[DFT (r2SCAN)] TmBiO₃ in R3c, (101̄0) face: γ_surf = 1.02 J/m²